{"formula": "YSc2AlO6", "sg": "R3", "case": "V_Al^{×}, 40-atom cell", "xc": "HSE", "average outward displacement of the defect's nearest neighbors [angstrom]": 0.306, "largest displacement magnitude among host-lattice atoms [angstrom]": 0.536}
{"formula": "Mg2ScSbO6", "sg": "R3", "case": "V_Sc^{×}, 40-atom cell", "xc": "r²SCAN", "average outward displacement of the defect's nearest neighbors [angstrom]": 0.139, "largest displacement magnitude among host-lattice atoms [angstrom]": 0.336}